VInO4 in Cmcm, no. 63, +0.75% [010]/[001] shear strain | DFT-PBEsol | lowest optical phonon at the zone centre (negative if imaginary) 101.7 cm⁻¹
NiFePt2Ca4N2 in I4/mmm, no. 139, (001) plane strained biaxially by -1.6% | DFT-r2SCAN | lowest optical phonon at the zone centre (negative if imaginary) 33.62 cm⁻¹
Ir7Fe in Fm-3m, no. 225, at 20 GPa | SevenNet-l3i5 (machine-learned potential) (remark: not the ground state) | lowest optical phonon at the zone centre (negative if imaginary) 64.67 cm⁻¹
SnCdAgCuS4 in I-4, no. 82 | PET-MAD-S 1.6 (machine-learned potential) | lowest optical phonon at the zone centre (negative if imaginary) 43.50 cm⁻¹
Sn7Ge in Cm, no. 8, at 6 GPa | PET-OMat-S (machine-learned potential) | lowest optical phonon at the zone centre (negative if imaginary) 14.31 cm⁻¹
GaCd2AgTe4 in I-42m, no. 121 | PET-OMAD-S (machine-learned potential) | lowest optical phonon at the zone centre (negative if imaginary) 36.80 cm⁻¹
Cd3HgTe4 in Amm2, no. 38 | DFT-r2SCAN | lowest optical phonon at the zone centre (negative if imaginary) 20.20 cm⁻¹
Al2Mg2S3Te2 in P-3m1, no. 164, at 4.5 GPa | vdW-DF-cx | lowest optical phonon at the zone centre (negative if imaginary) 39.82 cm⁻¹
WMoTi4C4 in Pm, no. 6 | DFT-PBEsol | lowest optical phonon at the zone centre (negative if imaginary) 131.8 cm⁻¹
Zn4MgS4Se in R3m, no. 160, (0001) plane strained biaxially by +2% | DFT-PBEsol | lowest optical phonon at the zone centre (negative if imaginary) 41.96 cm⁻¹ | mean electronic relative permittivity 5.912 | long-wavelength refractive index (mean over directions) 2.432 | birefringence (extraordinary less ordinary index) -0.054
TaBiBa2O6 in C2/m, no. 12, (100) plane strained biaxially by +2% | DFT-PBEsol | lowest optical phonon at the zone centre (negative if imaginary) -33.43 cm⁻¹ | mean electronic relative permittivity 5.706 | long-wavelength refractive index (mean over directions) 2.389
δ′-NbN in P6_3/mmc, no. 194, +0.75% [1-100] uniaxial strain | CHGNet 0.3.0 (machine-learned potential) | lowest optical phonon at the zone centre (negative if imaginary) 98.00 cm⁻¹
Zr2NbTe2 in I4/mmm | HSE06+D3(BJ) | lowest optical phonon at the zone centre (negative if imaginary) 71.71 cm⁻¹
SnFeLa2 in R3m, no. 160 | DFT-PBEsol (remark: not the ground state) | lowest optical phonon at the zone centre (negative if imaginary) 99.21 cm⁻¹
Pb2SnO4 in P1, no. 1 | rVV10 | lowest optical phonon at the zone centre (negative if imaginary) 49.81 cm⁻¹
open-framework Si (Si24) in Cmcm, -1% biaxial strain in the (010) plane | DFT-HSE06 | lowest optical phonon at the zone centre (negative if imaginary) 58.23 cm⁻¹